Q: What does HSE06 give for MoYC2 (P63/mmc, hexagonal)?
A: The K0 is 238 GPa.